Relaxed structures from a DFT study of Al substituting for Mo at the coincidence interface of tetragonal MoSi2(110) with bcc Ta(110)

They can include metastable forms and reference structures, such as a clean host or a free molecule. Learned potentials proposed many of the starting structures, and made any amorphous part.

A slab (AlMo35Si72Ta56), relaxed in r2SCAN with the first 32 atoms held:
164
Lattice="-4.5389 7.8367 0 -9.0132 -7.8367 0 0 0 33.63" pbc="T T F"
Ta -7.262 -4.16 13.429
Ta -6.917 -1.425 13.429
Ta -9.532 -0.241 13.429
Ta -9.186 2.494 13.429
Ta -10.166 -5.785 13.518
Ta -9.808 -2.969 13.505
Ta -4.371 -2.615 13.505
Ta -12.436 -1.866 13.518
Ta -1.448 -0.833 13.539
Ta -4.013 0.201 13.518
Ta -12.078 0.949 13.505
Ta -6.64 1.304 13.505
Ta -3.718 3.086 13.539
Ta -6.283 4.119 13.518
Si -9.293 -4.246 15.746
Si -4.886 -1.339 15.746
Si -11.563 -0.327 15.746
Si -7.155 2.58 15.746
Si -7.067 -5.445 15.807
Si -4.843 -4.058 15.807
Mo -7.089 -2.792 15.85
Si -9.337 -1.526 15.807
Si -7.112 -0.139 15.807
Si -2.609 -0.108 15.824
Mo -9.359 1.126 15.85
Si -2.557 2.36 15.824
Si -4.878 3.811 15.824
Si -4.827 6.279 15.824
Mo -9.31 -6.771 15.909
Mo -11.58 -2.852 15.909
Mo -4.868 1.186 15.909
Mo -7.138 5.105 15.909
Al -4.036 0.301 4.569
Ta -2.912 -1.633 6.424
Ta -5.16 2.229 6.427
Ta -8.695 -5.028 6.501
Ta -11.267 -3.88 6.481
Ta -5.823 -3.384 6.478
Ta -8.392 -2.235 6.491
Ta -10.968 -1.119 6.506
Ta -5.591 -0.606 6.496
Ta -13.519 -0.011 6.486
Ta -8.108 0.581 6.478
Ta -2.482 1.188 6.509
Ta -10.657 1.687 6.499
Ta -7.761 3.373 6.463
Ta -4.851 5.047 6.47
Ta -4.347 -2.511 8.749
Ta -6.62 1.417 8.75
Ta -6.305 4.21 8.726
Ta -10.137 -5.866 8.806
Ta -7.249 -4.19 8.78
Ta -9.837 -3.071 8.784
Ta -6.946 -1.397 8.789
Ta -1.451 -0.839 8.763
Ta -9.524 -0.27 8.78
Ta -4.036 0.292 8.751
Ta -12.101 0.844 8.785
Ta -9.198 2.531 8.757
Ta -3.72 3.092 8.763
Ta -3.412 5.879 8.774
Ta -8.704 -5.014 11.102
Ta -5.779 -3.346 11.098
Ta -8.401 -2.233 11.103
Ta -2.884 -1.681 11.13
Ta -10.981 -1.095 11.098
Ta -5.466 -0.565 11.09
Ta -0.023 0.019 11.136
Ta -8.048 0.573 11.097
Ta -2.592 1.123 11.111
Ta -10.664 1.684 11.101
Ta -5.146 2.229 11.131
Ta -7.735 3.353 11.079
Ta -2.293 3.937 11.134
Ta -4.862 5.041 11.101
Si -8.206 -6.077 18.089
Mo -10.46 -4.768 18.096
Mo -5.955 -4.752 18.063
Si -8.207 -3.463 18.065
Si -10.474 -2.159 18.086
Si -5.97 -2.121 18.063
Mo -12.729 -0.851 18.095
Mo -8.224 -0.832 18.062
Mo -3.718 -0.816 18.093
Si -10.478 0.455 18.062
Si -5.973 0.493 18.089
Si -1.452 0.475 18.099
Si -8.24 1.798 18.062
Si -3.714 1.777 18.101
Mo -5.988 3.102 18.09
Si -8.242 4.411 18.089
Si -3.721 4.393 18.099
Si -5.984 5.695 18.1
Si -7.072 -5.397 20.343
Si -9.35 -4.104 20.348
Si -4.84 -4.104 20.342
Mo -7.088 -2.791 20.343
Si -9.339 -1.48 20.339
Si -11.622 -0.185 20.345
Si -7.107 -0.188 20.34
Mo -9.359 1.126 20.341
Si -7.096 2.438 20.347
Si -4.845 6.358 20.349
Mo -9.336 -6.711 20.356
Mo -11.603 -2.792 20.354
Si -4.824 -1.479 20.352
Si -2.594 -0.188 20.355
Mo -4.847 1.132 20.35
Si -2.574 2.439 20.351
Si -4.861 3.731 20.351
Mo -7.112 5.04 20.35
Si -8.221 -6.062 22.616
Mo -10.467 -4.752 22.611
Mo -5.958 -4.749 22.608
Si -8.204 -3.439 22.612
Si -10.484 -2.144 22.608
Si -5.964 -2.141 22.628
Mo -12.742 -0.829 22.607
Mo -8.223 -0.836 22.604
Mo -3.708 -0.833 22.597
Si -10.479 0.479 22.603
Si -5.958 0.473 22.607
Si -1.45 0.475 22.635
Si -8.242 1.773 22.602
Si -3.719 1.769 22.611
Mo -5.978 3.085 22.618
Si -8.235 4.402 22.609
Si -3.712 4.398 22.608
Si -5.996 5.698 22.609
Mo -11.602 -2.788 24.841
Mo -9.364 1.124 24.839
Mo -9.35 -6.715 24.883
Si -7.069 -5.403 24.902
Si -9.356 -4.099 24.902
Si -4.84 -4.114 24.883
Mo -7.076 -2.787 24.881
Si -9.334 -1.47 24.887
Si -4.793 -1.463 24.934
Si -11.631 -0.195 24.888
Si -7.112 -0.183 24.88
Si -2.621 -0.203 24.937
Mo -4.836 1.115 24.85
Si -7.091 2.441 24.889
Si -2.573 2.449 24.885
Si -4.862 3.73 24.89
Mo -7.117 5.056 24.851
Si -4.841 6.355 24.882
Mo -5.945 -4.775 27.043
Mo -10.48 -4.726 27.044
Mo -12.735 -0.849 27.041
Mo -8.232 -0.816 27.039
Mo -5.976 3.083 27.02
Si -10.502 -2.148 27.101
Si -10.464 0.484 27.1
Si -5.957 0.518 27.091
Si -8.261 1.761 27.123
Si -3.756 1.789 27.092
Si -8.194 4.378 27.093
Si -3.691 4.409 27.125
Si -5.994 5.649 27.093
Si -8.258 -6.084 27.166
Si -8.168 -3.418 27.164
Si -6.004 -2.17 27.159
Si -1.411 0.506 27.16
